First-principles data

We ran transition-state theory on rev-vdW-DF2//r²SCAN+rVV10 (no better than guessing on published processes) on the initial uptake of MoO2Cl2 with no inhibitor on bare (100) face of TiN vs. amorphous HfO2 with 6.7 OH per nm² (precursor gas at 10 Pa) (remark: this method missed its lab check on sticking probabilities; first steps on ideal surfaces, not a film's selectivity; one patch of a glass that a learned potential made; this approach missed its lab check on selectivity; uptake on TiN(100) may be too high) and found that its log₁₀ of the uptake selectivity ratio, TiN(100) over HfO2, at 250 °C is 0.0, its log₁₀ of the uptake selectivity ratio, TiN(100) over HfO2, at 400 °C is 0.1 and its log₁₀ of the uptake selectivity ratio, TiN(100) over HfO2, at 550 °C is 0.4.